Computed values

ordered ZnTe₀.₂₅Se₀.₂₅S₀.₅ (#8) was studied in revPBE, where its atomic volume equals 24.5 A^3/atom.